formula; symmetry; method; remark; result; observed
Ti2V2CN3; Cmmm; PET-OMat-S (machine-learned potential); -; "shear modulus (Hill average) 164.8 GPa; Young's modulus (Hill average) 410.7 GPa; Poisson's ratio (Hill average) 0.246; longitudinal speed of sound in a polycrystal 9.347 km/s; transverse speed of sound in a polycrystal 5.423 km/s; elastic Debye temperature 851.3 K"; -
SnSi5; I-4m2; PBEsol; -; "shear modulus (Hill average) 51.23 GPa; Young's modulus (Hill average) 127.2 GPa; elastic constant C11 158.3 GPa; elastic constant C12 31.67 GPa; elastic constant C13 55.67 GPa"; -
FrNaCuPo2; I-4m2; PET-MAD-S 1.6 (machine-learned potential); doubtful: it relaxed to a cell whose proportions differ from the given one's by over 8%; "shear modulus (Hill average) 6.03 GPa; Young's modulus (Hill average) 16.64 GPa; elastic constant C11 34.05 GPa; elastic constant C12 16.80 GPa; elastic constant C13 20.30 GPa; elastic constant C33 24.50 GPa"; -
LaCo2SiAs; I4mm; PET-OMat-S (machine-learned potential); -; "shear modulus (Hill average) 63.94 GPa; Young's modulus (Hill average) 160.5 GPa; elastic constant C11 203.6 GPa; elastic constant C12 58.99 GPa; elastic constant C13 82.47 GPa; elastic constant C33 136.4 GPa"; -
CaPtAs2O8; C2/m; PBEsol; -; "shear modulus (Hill average) 37.37 GPa; Young's modulus (Hill average) 94.09 GPa; Poisson's ratio (Hill average) 0.259; longitudinal speed of sound in a polycrystal 4.579 km/s; transverse speed of sound in a polycrystal 2.613 km/s"; -
AuCuAl; Ama2; PET-MAD-S 1.6 (machine-learned potential); -; "shear modulus (Hill average) 34.69 GPa; Young's modulus (Hill average) 95.46 GPa; Poisson's ratio (Hill average) 0.376; longitudinal speed of sound in a polycrystal 3.977 km/s; transverse speed of sound in a polycrystal 1.773 km/s; elastic Debye temperature 244.7 K"; -
Pb6S2Te3Se; Cm; PET-OMat-S (machine-learned potential); -; "shear modulus (Hill average) 16.54 GPa; Young's modulus (Hill average) 42.46 GPa; highest zone-centre vibration of the computed cell 175.3 cm⁻¹; energy of mixing from Pb3STe2 and Pb3SSe2 in the P-3m1 structure 3.642 meV/atom; Poisson's ratio (Hill average) 0.284; longitudinal speed of sound in a polycrystal 2.662 km/s"; -
In2PbCl6; R3; PET-MAD-S 1.6 (machine-learned potential); -; "shear modulus (Hill average) 3.74 GPa; Young's modulus (Hill average) 10.16 GPa; elastic constant C11 14.51 GPa; elastic constant C12 9.29 GPa; elastic constant C13 10.09 GPa; elastic constant C33 20.34 GPa"; -
MgZn3Se3Te; P3m1; PET-MAD-S 1.6 (machine-learned potential); -; "shear modulus (Hill average) 23.71 GPa; Young's modulus (Hill average) 61.88 GPa; elastic constant C11 85.99 GPa; elastic constant C12 38.22 GPa; elastic constant C13 31.39 GPa; elastic constant C33 101.6 GPa"; -
MoZnAl2; I-4m2; HSE06; -; "shear modulus (Hill average) 112.9 GPa; Young's modulus (Hill average) 270.6 GPa; elastic constant C11 270.2 GPa; elastic constant C12 128.6 GPa; elastic constant C13 61.26 GPa; elastic constant C33 305.4 GPa"; -
MgGeO3; Pmma; PET-OMat-S+D3(BJ) (machine-learned potential); -; "shear modulus (Hill average) 37.64 GPa; Young's modulus (Hill average) 95.00 GPa; energy relative to the R-3 structure 80.63 meV/atom; Poisson's ratio (Hill average) 0.262; longitudinal speed of sound in a polycrystal 5.287 km/s; transverse speed of sound in a polycrystal 3.003 km/s"; MgGeO3 (ilmenite structure, R-3): longitudinal speed of sound 7.97 km/s (polycrystal), transverse speed of sound 4.21 km/s (polycrystal)
GaSb; R-3m; PET-OMAD-S (machine-learned potential); -; "shear modulus (Hill average) 23.37 GPa; Young's modulus (Hill average) 60.01 GPa; energy relative to the zinc blende structure 72.49 meV/atom; Poisson's ratio (Hill average) 0.284; Vickers hardness (empirical estimate) 3.529 GPa; longitudinal speed of sound in a polycrystal 3.743 km/s"; "GaSb (F-43m): longitudinal speed of sound 4.3 km/s; GaSb (sphalerite, F-43m): Young's modulus 76 GPa, Knoop hardness 4.48 GPa (varies by 0.27 GPa with indenter orientation); GaSb (zincblende, F-43m): shear modulus 35.4 GPa (isotropic polycrystal average), Poisson's ratio 0.31"
Hg6MgS2Se5; R3m; MACE-MPA-0+D3(BJ) (machine-learned potential); -; "shear modulus (Hill average) 11.14 GPa; Young's modulus (Hill average) 30.98 GPa; elastic constant C11 68.21 GPa; elastic constant C12 39.08 GPa; elastic constant C13 34.44 GPa; elastic constant C33 73.70 GPa"; -
CaAgZn2; R-3m; PET-OMat-S (machine-learned potential); -; "shear modulus (Hill average) 12.22 GPa; Young's modulus (Hill average) 33.11 GPa; elastic constant C11 90.56 GPa; elastic constant C12 50.31 GPa; elastic constant C13 19.67 GPa; elastic constant C33 35.87 GPa"; -
Ba2SnO4; Pbam; rigid-ion Morse (force field); doubtful: it relaxed to a cell whose proportions differ from the given one's by over 8%; "shear modulus (Hill average) 36.81 GPa; Young's modulus (Hill average) 96.79 GPa; Poisson's ratio (Hill average) 0.315; longitudinal speed of sound in a polycrystal 4.607 km/s; transverse speed of sound in a polycrystal 2.396 km/s; elastic Debye temperature 310.9 K"; -
Li2BaCaSb2; P-3m1; PBEsol; -; "shear modulus (Hill average) 29.24 GPa; Young's modulus (Hill average) 69.32 GPa; elastic constant C11 81.53 GPa; elastic constant C12 15.85 GPa; elastic constant C13 18.78 GPa"; -
HfNbMo2N4; P2/m; PET-MAD-S 1.6 (machine-learned potential); -; "shear modulus (Hill average) 180.9 GPa; Young's modulus (Hill average) 445.8 GPa; Poisson's ratio (Hill average) 0.232; longitudinal speed of sound in a polycrystal 7.170 km/s; transverse speed of sound in a polycrystal 4.234 km/s; elastic Debye temperature 634.1 K"; -
Sr2YAuO6; Fm-3m; optPBE-vdW; -; "shear modulus (Hill average) 63.16 GPa; Young's modulus (Hill average) 163.4 GPa; elastic constant C11 287.3 GPa; elastic constant C12 54.15 GPa; elastic constant C44 40.83 GPa"; -
Y3AlAs4; R3m; SevenNet-0 (machine-learned potential); -; "shear modulus (Hill average) 12.38 GPa; Young's modulus (Hill average) 34.43 GPa; elastic constant C11 71.05 GPa; elastic constant C12 39.59 GPa; elastic constant C13 41.55 GPa; elastic constant C33 84.27 GPa"; -
BaCaMg2Au4Sn2; C222; PET-MAD-S 1.6 (machine-learned potential); -; "shear modulus (Hill average) 19.67 GPa; Young's modulus (Hill average) 53.62 GPa; highest zone-centre vibration of the computed cell 236.7 cm⁻¹; energy of mixing from BaMgAu2Sn and CaMgAu2Sn in the I-4m2 structure 13.94 meV/atom; Poisson's ratio (Hill average) 0.363; longitudinal speed of sound in a polycrystal 3.265 km/s"; -
Nb3CN2; Amm2; PET-OMat-S (machine-learned potential); -; "shear modulus (Hill average) 148.3 GPa; Young's modulus (Hill average) 376.6 GPa; Poisson's ratio (Hill average) 0.270; longitudinal speed of sound in a polycrystal 7.976 km/s; transverse speed of sound in a polycrystal 4.479 km/s; elastic Debye temperature 649.3 K"; -
TaWMo2As4; Amm2; PET-OMat-S (machine-learned potential); -; "shear modulus (Hill average) 108.7 GPa; Young's modulus (Hill average) 272.3 GPa; Poisson's ratio (Hill average) 0.253; longitudinal speed of sound in a polycrystal 5.553 km/s; transverse speed of sound in a polycrystal 3.194 km/s; elastic Debye temperature 413.3 K"; -
Ru3Al5; Pmm2; PET-MAD-S 1.6 (machine-learned potential); -; "shear modulus (Hill average) 65.14 GPa; Young's modulus (Hill average) 169.6 GPa; Poisson's ratio (Hill average) 0.302; longitudinal speed of sound in a polycrystal 5.994 km/s; transverse speed of sound in a polycrystal 3.191 km/s; elastic Debye temperature 438.2 K"; -
TlGeSbI6; P312; PET-OMat-S (machine-learned potential); -; "shear modulus (Hill average) 5.13 GPa; Young's modulus (Hill average) 13.43 GPa; elastic constant C11 21.53 GPa; elastic constant C12 10.69 GPa; elastic constant C13 7.85 GPa; elastic constant C33 13.83 GPa"; -